Simulation summary

Calculations on As-on-Ga substitution close to the Al2O3/In0.5Ga0.5As(001) interface, In0.5Ga0.5As cation-terminated (9.3 Å into the In0.5Ga0.5As from interface 2, the lower cation-terminated (001) face of In0.5Ga0.5As against Al2O3, at a site bonded to 4 As) with r2SCAN meta-GGA (remark: one site in one model; one charge is only metastable; the same calculation in HSE06 missed its lab check) yield a +2/+1 CTL relative to the In0.5Ga0.5As VBM of -0.11 eV and a +1/0 CTL relative to the In0.5Ga0.5As VBM of 0.22 eV.